DFT results

intermetallic LiHfPdGa (F-43m) by PET-OMAD-S+D3(BJ) (machine-learned potential) => ΔH<sub>f</sub> -0.64 eV atom⁻¹
intermetallic Cu<sub>3</sub>In<sub>2</sub> (C2/m) by DFT (PBEsol) => ΔH<sub>f</sub> 0.10 eV atom⁻¹
intermetallic SrHfIrAl (F-43m) by vdW-DF3-opt1 => ΔH<sub>f</sub> -0.21 eV atom⁻¹
KBaTa2O6 (Fm-3m) by hybrid DFT (HSE06) => ΔH<sub>f</sub> -2.86 eV atom⁻¹